Computed values

copper gallium aluminum telluride (CuGa$_4$AlTe$_8$) in P$\bar{4}$2m, +3% [001] uniaxial strain by r2SCAN => optical transition energy (median) 3.874 eV, strain energy E$_s$ 3.358 meV per atom, uniaxial stress σ (positive in tension) 1.197 GPa
SrCaTe4 in P4/nbm by revTPSS => optical transition energy (median) 3.304 eV
lead zirconium tin oxide (Pb$_2$ZrSnO$_6$) in P4/mmm by r2SCAN => optical transition energy (median) 6.467 eV
MgCdAgInS4 in Cm, +1.8% shear strain between [001] and [010] by r2SCAN => optical transition energy (median) 6.116 eV, strain energy E$_s$ 0.398 meV per atom, shear stress σ$_s$ 0.295 GPa
Ru$_2$As$_3$Bi in Pm by MVS => optical transition energy (median) 3.047 eV
CsCaSbCl6 in P312, +1% biaxial strain in the (0001) plane by revTPSS => optical transition energy (median) 7.451 eV, strain energy E$_s$ 0.560 meV per atom, avg. in-plane stress (+ = tension) 0.258 GPa
IrAsTe in Pca21, -0.75% uniaxial strain along [010] by r2SCANh => optical transition energy (median) 4.418 eV
Ca$_2$AgCuS$_2$F$_2$ in P$\bar{4}$m2, constrained to the Sr$_2$AgCuS$_2$F$_2$ lattice by r2SCAN => optical transition energy (median) 5.839 eV
NaZrPO$_5$ in C2/c, +3.6% isotropic strain within the (001) plane by PBEsol => optical transition energy (median) 9.121 eV, strain energy E$_s$ 14.88 meV per atom, avg. in-plane stress (+ = tension) 5.251 GPa
4H-ZnS, +0.5% isotropic strain within the (11$\bar{2}$0) plane by v2-sregTM => optical transition energy (median) 6.329 eV
AuS$_2$Cl in C222$_1$ by r2SCAN+D3(BJ) => optical transition energy (median) 2.474 eV
Y2ScAlN4 in I-4m2 by PBEsol => optical transition energy (median) 4.099 eV
Sr$_2$SH$_2$ in P$\bar{3}$m1, +6.75% shear deformation between [1$\bar{1}$00] and [0001] by SG4 => optical transition energy (median) 6.293 eV, strain energy E$_s$ 9.270 meV per atom, shear stress σ$_s$ 2.151 GPa
gallium hydride (Ga$_5$H$_9$) in I4mm by rev-vdW-DF2 => optical transition energy (median) 4.933 eV
calcium silver antimonide (CaAgSb) in Pnma, +0.5% isotropic strain within the (001) plane by r2SCAN => optical transition energy (median) 2.919 eV, strain energy E$_s$ 0.298 meV per atom, avg. in-plane stress (+ = tension) 0.417 GPa
Y2SiCrO8 in I-4, at 2 GPa by r2SCAN => optical transition energy (median) 4.988 eV
Pb2HgO2Cl2 in C2/m, -1.2% biaxial strain in the (010) plane by r2SCAN+rVV10 => optical transition energy (median) 6.661 eV, strain energy E$_s$ 1.207 meV per atom, avg. in-plane stress (+ = tension) -0.620 GPa
WSI$_4$ in P$\bar{1}$ by rev-vdW-DF2 => optical transition energy (median) 1.808 eV
RuCu$_2$O$_2$F$_4$ in C2/m, constrained to the RuAg$_2$O$_2$F$_4$ lattice by r2SCAN => optical transition energy (median) 1.186 eV
ordered Mg$_2$Zn$_{0.5}$Hg$_{0.5}$As$_2$ in P3m1, -1.5% [0001] uniaxial strain by PBEsol => optical transition energy (median) 2.868 eV, strain energy E$_s$ 1.338 meV per atom, uniaxial stress σ (positive in tension) -1.298 GPa
NaLiRaSnSe4 in I-4, -2.4% biaxial strain in the (001) plane by r2SCAN => optical transition energy (median) 5.827 eV, strain energy E$_s$ 6.955 meV per atom, avg. in-plane stress (+ = tension) -1.603 GPa
cubic CaTiO3 in Pm-3m by r2SCAN+rVV10 => optical transition energy (median) 6.372 eV
Ba$_3$As$_2$S$_8$ in P$\bar{3}$m1, +1.5% isotropic strain within the (0001) plane by HLE16 => optical transition energy (median) 6.497 eV
TlAlPo$_2$ in I4/mcm, +4.5% isotropic strain within the (001) plane by r2SCAN => optical transition energy (median) 3.251 eV, strain energy E$_s$ 16.10 meV per atom, avg. in-plane stress (+ = tension) 1.587 GPa